First-principles data

| Formula | Symmetry | System | Functional | Remark | Result | experiment |
|---|---|---|---|---|---|---|
| β-tin | I4_1/amd, no. 141 | (0 0 1) surface plane, thickness t = 11.3 Å | SevenNet-l3i5 (machine-learned potential) | - | surface energy 0.25 J/m2 | Sn (I41/amd): mean surface energy 0.685 J/m² (at the melting point) |
| BiSnCuAu | P3m1, no. 156 | - | PBE | - | lowest zone-center optical phonon frequency (negative if imaginary) 67.35 1/cm | - |
| Zn2SO | P4/mmm | (110) surface, 9.5 Å film | r2SCAN | - | ionization energy 5.62 eV | - |
| AlGaS3 | P-1, no. 2 | - | PBEsol | - | a 3.629 Å; b 6.985 Å; c-axis length 7.951 Å | - |
| NbTiO4 | I-4m2, no. 119 | (1 0 0) surface plane, thickness t = 7.8 Å | PBE+U | doubtful: it includes the strain energy of another functional's geometry | surface energy 0.64 J/m2 | - |
| hexagonal diamond (carbon) | - | (0001) surface plane, hydrogen-terminated film, 6.2 Å thick | LAK | - | ionization energy 3.66 eV | - |
| LuSi2NbO8 | I-4m2, no. 119 | - | r2SCAN | - | bulk modulus K 221 GPa | - |
| 4H-ZnS | P63mc | (11-20) surface, 7.6 Å film | PBE0 | - | theoretical E_g^dir 4.589 eV | bulk ZnS (4H, P63mc): band gap 3.85 eV |